Computed values

Q: What does r²SCAN+U give for KPdCrF6 [R3]?
A: The net magnetic moment is 0.56 μB per atom.

Task: estimate the DFT-PBE result for BaPbTi2O6 [I4mm, No. 107].
Answer: formation energy -2.71 eV per atom

Task: estimate the r²SCAN+rVV10 result for NaNO3 [Pnma, No. 62].
Answer: net magnetic moment 0.00 μB per atom

Q: What does DFT-HSE06 give for Li2AgLuCl6 [C2, No. 5]?
A: The calculated band gap is 5.28 eV.

Task: estimate the DFT-r2SCAN result for Hg2Pt3O8 [C2/m, No. 12] (NM calculation).
Answer: formation energy -0.47 eV per atom

Q: What does r²SCAN+U give for Na4FeI6F [F-43m, No. 216]?
A: The volume is 40.9 Å³ per atom.

Q: What does DFT-PBE give for Pr2MgGe2 [P4/mbm, No. 127]?
A: The formation energy is -0.75 eV per atom.

Q: What does DFT-HSE06 give for alpha-ZnP2O6?
A: The calculated least direct gap is 7.13 eV.

Q: What does DFT-r2SCAN give for Cs2CaOsH6 [Fm-3m, No. 225]?
A: The shear modulus is 16.4 GPa and the Young's modulus is 43.6 GPa.

Task: estimate the DFT-r2SCAN result for SrMg2N2 [P-3m1].
Answer: density 3.80 g/cm³, energy above competing phases -30 meV/atom and cohesive energy 3.83 eV/atom

Q: What does DFT-r2SCAN give for LiAl2 [Fd-3m]?
A: The calculated band gap is 0.00 eV.

Q: What does DFT-HSE06 give for PbCdInF7 [Cm, No. 8]?
A: The calculated least direct gap is 6.18 eV and the density is 5.85 g/cm³.